Simulation summary

Pca2₁ ZrO2 with 6.25% Er on cation sites, compensated by vacancies on 1.56% of O sites, on a (001) polar-phase template at -2% epitaxial strain, in its own energetically favored orientation, one Zr30Er2O63 quasirandom configuration | DFT (PBEsol) (remark: not checked against measurements) | energy relative to the polar o-phase (Pca2_1) film -23.6 meV per formula unit
the gas-phase ligand exchange NbI5 + BCl3 → NbClI4 + BCl2I | ωB97X-D3(BJ) | d(Nb-I) for the reacting bond of reactant 1 2.60 Å | Mayer bond order (MBO) of the reactive Nb–I bond in the first reactant 1.27 | Hirshfeld atomic charge on niobium in reactant 1 0.46 e | length of the reacting B–Cl bond in the second reactant 1.74 Å | Mayer bond order in reactant 2 of the B–Cl bond involved in the reaction 1.33 | Hirshfeld (stockholder) charge of boron in the second reactant 0.16 e